Calculated properties

- the reaction CH4* → CH3* + H* on Si-terminated tetragonal MoSi2(112): rev-vdW-DF2 (remark: not checked against measurements) Δ_rE for separately adsorbed species -0.76 eV
- PSG with a 1:8 P:Si atomic ratio (modeled as Si32P4O74), reaction Si-O + HF → Si-F + H-O of one molecule with one Si-O bond, at one 1.6 Å bond picked for a low transition state, with the attacked Si bonded to 4 O, and the leaving O to 2 Si at an angle of 147° to the bond: r2SCAN+rVV10 (remark: this method missed its lab check on reaction energies; the glass is a bond-switching model; the molecule splits at another bond first) reaction energy relative to the gas-phase molecule and the pristine glass (negative = exothermic) -0.02 eV
- CH2/α-Al2O3(0001) (clean surface), coverage 0.73 per nm², intact: RPBE-D3//r2SCAN+rVV10 (remark: not checked against measurements) ΔE_ads (negative means binding) -2.88 eV
- amorphous In-Ga-Zn oxide (In:Ga:Zn = 1:1:2), Zn atom (neighbours O at 1.96, 1.98, 2.03 and 2.43 Å; H at 1.68 Å; nearest metal Ga at 2.72 Å; 1.68 Å from the defect) at interstitial H (charge -1; as H on metal; nearest metals Zn at 1.7 Å, Ga at 1.7 Å, Zn at 2.9 Å, Zn at 3.0 Å and In at 3.3 Å): HSE06 on r2SCAN geometries (remark: such values missed their lab check; a learned potential made the glass; usually not the lowest form at this charge; includes a lasting rearrangement of the glass) ⁶⁷Zn NMR quadrupolar coupling parameter C_Q 24.6 MHz, quadrupolar asymmetry parameter η_Q 0.26
- wurtzite zinc monoxide, As at the Zn position (As_Zn), charge +3, atom: O with 1 As at 1.72 Å and 3 Zn at 2.21 to 2.24 Å, 1.7 Å from the defect: r²SCAN ground-state q_Bader(O) -1.20 e, defect-induced change in the Bader charge on oxygen 0.07 e
- NaCl-type Al0.83Sc0.17N with In substituting 4.17% of the cations, stress-free, one quasi-random Al38Sc8In2N48 cell: r2SCAN+rVV10 volume/cation 17.98 Å^3
- hydroxylated monoclinic ZrO2(-111) facet bearing 4.5 bridging OH groups per square nanometer, reaction O-H* + MoO2Cl2 → O-MoO2Cl* + HCl at a full inhibitor layer of acetylacetone (enol) (bound by Hacac + OH* → C5H7O2* + H2O; 3.0 per nm²), less one molecule per cell,, 1.33 nm² cell, gas at 10 Pa: transition-state theory on rev-vdW-DF2//r2SCAN+rVV10 (remark: not checked against measurements; from a constrained structure, not a true saddle; the reference layer relaxed to a lower form; with estimated vibrations) log10 of the reactive sticking probability at 400 °C 0.0
- amorphous Ta2O5 with 4.7 OH per nm², Mo(CO)6 adsorbed, 1.27 nm² cell, gas at 10 Pa: transition-state theory on ωB97M-V//r2SCAN+rVV10 (remark: not checked against measurements; one patch of a glass that a learned potential made; the slab has a lower form) log10(θ) at adsorption-desorption equilibrium for the intact molecule, 250 °C, reactions ignored -5.9
- polar orthorhombic (Pca21) HfO2 with Ga on 12.5% of the cation sites and Nb on 12.5% of the cation sites, stress-free, one quasi-random Hf24Ga4Nb4O64 cell: PBEsol (remark: not checked against measurements) direction-averaged optical permittivity 5.35
- α-phase In2Se3 monolayer, at -4% biaxial strain, in a form with sixfold metals and the middle anion centred (AbCaB), on the polar form's lattice: HSE06 on r2SCAN+rVV10 geometries (remark: not checked against measurements) total energy referenced to the polar state 35.93 meV per 5-atom cell
- Zn/Ta co-substituted wurtzite GaN with cation-site fractions of 16.7% Zn and 8.33% Ta, stress-free, one quasi-random Ga36Zn8Ta4N48 cell: LDA (remark: not checked against measurements) basal-plane static dielectric constant at fixed strain 10.82, static dielectric tensor component ε_33 at fixed strain 12.12
- gas-phase reaction SnMe3(NHiPr) → SnMe3(NH2) + propene: transition-state theory on ωB97M(2)//PBE0-D3(BJ) (remark: not checked against measurements) log10(k∞/s⁻¹) at 200 °C -16.7, log10(k∞/s⁻¹) at 300 °C -11.4, log10(k∞/s⁻¹) at 400 °C -7.7
- hydrogenated amorphous silicon nitride (a-SiN:H, 20 at.% H, Si44N62H26 supercell), reaction Si-N + CH3OH → Si-OCH3 + H-N of one molecule with one Si-N bond, at one 1.76 Å bond picked as typical, with the attacked Si bonded to 4 N, and the leaving N to 3 Si at angles of 120° and 122° to the bond: r2SCAN+rVV10 (remark: the glass is a bond-switching model; the highest of 2 saddles; rough, as the saddle's unstable mode wasn't resolved; the attacked bond doesn't fully break; includes a lasting rearrangement of the glass; a higher saddle may lie on the way) zero-point energy correction to the transition-state energy relative to the free gas and the empty glass 0.11 eV
- melt-quenched amorphous InGaZnO4 (quench rate 3 K/ps), O atom (bonded to 2 In and 1 Ga; to 2 In, 1 Ga and 1 Zn without the defect; 2.88 Å from the defect) at an O vacancy holding two H (charge +2; as one H on metal and a hydroxyl; the missing O was bonded to 2 In and 1 Ga; nearest metals Ga at 1.9 Å, In at 2.0 Å, In at 2.3 Å, Ga at 3.3 Å and Zn at 3.6 Å): LAK on r2SCAN geometries (remark: such values missed their lab check; a learned potential made the glass) oxygen-17 quadrupolar coupling C_Q 3.35 MHz
- fcc Ir(111) / ~20 Å melt-quenched TaN / fcc Ir(111) junction, the lowest in energy of 3 small samples, listed from the bottom up, close-packed rows parallel, the two leads aligned: LAK + Landauer transport (remark: the same calculation in r2SCAN missed its lab check on sharp joins of pure metals; a learned potential made the glass) specific resistance 9.96 fΩ m², average probability of electron reflection 94.9 %, Landauer conductance divided by cross-sectional area 0.09527 ×10¹⁵ S/m²
- the gas-phase dissociation SbHMe2⁺ → SbMe2 + H⁺: ωB97M-V//ωB97X-D3(BJ) (remark: not checked against measurements) E_diss at 0 K 8.02 eV
- amorphous mixed oxide of indium, gallium and zinc in the atomic proportions 2:3:1, O atom (bonded to 1 In and 3 Ga; 3.71 Å from the defect) at interstitial H (charge -1; as H on metal; nearest metals Zn at 1.6 Å, Ga at 2.6 Å, Ga at 2.7 Å, Ga at 3.1 Å and Ga at 3.1 Å): r²SCAN (remark: not checked against measurements; a learned potential made the glass; usually not the lowest form at this charge; without the cell's charged background, about 0.2 eV higher per unit of positive charge; with the core hole its sign may differ) initial-state O 1s core-level shift (CLS) from the mean O binding energy in the defect-free film 0.43 eV, initial-state chemical shift of the O 1s XPS binding energy from the same atom's defect-free value -0.20 eV
- gas-phase reaction YCp2(NCO) → YCp2 + NCO: ωB97M(2)//PBE0-D3(BJ) (remark: not checked against measurements) enthalpy of bond dissociation at 298 K 530.4 kJ/mol
- H at an interstitial site in amorphous In-Ga-Zn oxide (In:Ga:Zn = 2:1:3 at. ratio), Fermi level at the conduction band minimum, against ½H2: HSE06 (remark: a learned potential made the glass; not checked against measurements) σ of the defect formation energy E^f over all sampled sites for q = +1 0.22 eV, site-to-site standard deviation of the defect formation energy (q = -1, hydride only for q = -1) 0.31 eV
- gas-phase reaction WCl2(NMe2)4 → WCl(NMe2)4 + Cl: PBE0-D3(BJ) r(W-Cl), leaving ligand, reactant geometry 2.425 angstrom, total Mayer-Wiberg bond order to the leaving ligand 0.60, relaxed force constant of the cleaved bond, before cleavage 130 N/m, Bader fragment charge of the leaving ligand before dissociation -0.64 e, ΔE_elec for dissociation into unrelaxed fragments 388 kJ/mol
- hexagonal La2O3 [P-3m1], C on O's site, in its lowest form at each charge: r²SCAN (remark: the supercell may bias an open shell's anisotropy; not checked against measurements) biaxial strain coefficient of the formation energy, (001) plane, tensile strain positive, charge state q = 0 -47 meV/%, dE_f/dε for uniaxial stress ∥ [100] (ε > 0 in tension, q = 0, min. over orientations) -15 meV/%, maximum ∂E_form/∂ε over orientations, uniaxial tension along [100] with lateral relaxation, charge state 0 2 meV/%
- hexagonal AlCTa2 [P63/mmc], vacancy-mediated migration of Co, on Al's site, paired with a vacancy of Al: PBEsol on r2SCAN geometries (remark: the same calculation in r2SCAN missed its lab check; a lower path may be missing) extrinsic diffusion activation energy (fixed vacancy concentration) 0.79 eV
- surface reaction SiIN(C(CH3)(NCH3))(CH3)(ads) → SiN(C(CH3)(NCH3))(CH3)(ads) + I(ads) on RhSi(011) (MnP structure, Si termination, b < a < c): optB88-vdW//rev-vdW-DF2 (remark: not checked against measurements) Δ_rE for separately adsorbed species -0.04 eV
- the gas-phase ligand exchange TiBr4 + Al(C2H5)3 → Ti(C2H5)Br3 + Al(C2H5)2Br: PBE0-D3(BJ)//ωB97X-D3(BJ) (remark: not checked against measurements) enthalpy of the singlet transition state for step 2 of 2 relative to the separated reactants at 298 K -24.1 kJ/mol
- fluorite calcium difluoride, La at the Ca position (La_Ca), in its lowest form at each charge: r²SCAN (remark: the supercell may bias an open shell's anisotropy; not checked against measurements) lowest (most negative or least positive) strain derivative of the formation energy among defect orientations, (001) biaxial tension, q = 0 -132 meV/%, (dE_f/dε_∥)_max over orientations, (001) biaxial strain, tension positive, q = 0 -93 meV/%, dE_f/dε for uniaxial stress ∥ [110] (ε > 0 in tension, q = 0, min. over orientations) -35 meV/%, maximum ∂E_form/∂ε over orientations, uniaxial tension along [110] with lateral relaxation, charge state 0 -25 meV/%
- amorphous In-Ga-Zn oxide (In:Ga:Zn = 1:3:6), In atom (neighbours O at 2.04, 2.09, 2.18, 2.18 and 2.42 Å; nearest metal Ga at 3.04 Å; 5.27 Å from the defect) at an O vacancy holding one H (charge 0; as H on metal; the missing O was bonded to 2 In, 1 Ga and 1 Zn; nearest metals In at 1.9 Å, Zn at 2.0 Å, Ga at 2.6 Å, In at 2.6 Å and Zn at 3.0 Å): HSE06 on r2SCAN geometries (remark: not checked against measurements; a learned potential made the glass; this method's Ga and In couplings were 30 to 70% too small in two measured radicals; the isotropic part lacks core polarization; this form is never the stable one in HSE06) Fermi contact term for ¹¹⁵In 164 MHz, ¹¹⁵In hyperfine interaction along the principal axis of weakest coupling 150 MHz, intermediate-magnitude principal value of the ¹¹⁵In hyperfine tensor 152 MHz, largest-magnitude eigenvalue of the In-115 hyperfine matrix 190 MHz
- Mo on an outer site of N in free-standing monolayer MoSi2N4: HSE06 (remark: not checked against measurements) formation energy when neutral (from bcc Mo and N2 gas) 7.07 eV
- InGaZnO4 (R3m) with Ge on 6.25% of the Ga sites (7.7×10²⁰ cm⁻³), crystal with Ga and Zn in separate layers, periodic array of neutral dopants, at the undoped r2SCAN lattice, no spin-orbit coupling: TASK on r2SCAN geometries (remark: not checked against measurements) E_F − E_CBM 0.922 eV
- wurtzite-type ZnO containing La at 12.5% of cation sites and charge-balancing cation vacancies at 6.25% of cation sites, stress-free, one quasi-random Zn39La6O48 cell, single domain: r²SCAN (remark: the same calculation in r2SCAN+rVV10 missed its lab check; uncertain, as one strain is very soft) piezoelectric modulus d33 15.3 pm/V, piezoelectric modulus d31 -7.0 pm/V, piezoelectric modulus d15 -16.8 pm/V
- t-phase (P42/nmc) Hf0.5Zr0.5O2 with Ga and Sc dopants on 3.12% and 3.12% of the cation sites and compensating vacancies on 1.56% of the O sublattice, stress-free, one quasi-random Hf15Zr15GaScO63 cell: r2SCAN+rVV10 effective CN of Ga 4.0, mean bond distance of Ga to its bonded neighbours 1.876 angstrom, effective CN of Hf 6.6, mean bond distance of Hf to its bonded neighbours 2.129 angstrom, effective CN of Zr 6.6, mean bond distance of Zr to its bonded neighbours 2.151 angstrom
- *Al(CH3)2Cl + *ScBr3 → *Al(CH3)2BrCl + *ScBr2 on the mixed Al/Sc-terminated Al3Sc(111) surface: optB88-vdW//rev-vdW-DF2 (remark: this method puts whole depositions too far uphill) Δ_rE for separately adsorbed species 1.06 eV
- Li/Hf co-substituted wurtzite AlN with cation-site fractions of 8.33% Li and 16.7% Hf, stress-free, one quasi-random Al36Hf8Li4N48 cell: r²SCAN (remark: not checked against measurements) cell parameter a 3.212 angstrom, unit-cell parameter c 5.006 angstrom